First-principles data

With DFT-r2SCAN, we obtain for a-Si0.54Ti0.25La0.21O1.895 (remark: a learned potential made the glass) a low-frequency dielectric constant of 12.0.
Calculations on a-Ti0.91Zr0.09O2 with r2SCAN with HSE06's shift (remark: a learned potential made the glass) yield a calculated Tauc band gap of 4.02 eV and a refractive index at 633 nm of 2.433.